crystal, space group, method, energy of formation [eV per atom]
Y3Se2SF3, R32, HSE06, -3.12